Calculated properties

BaIn2Po4 (I-4, no. 82) was studied in HSE06, where its calculated electronic band gap equals 0.8 eV.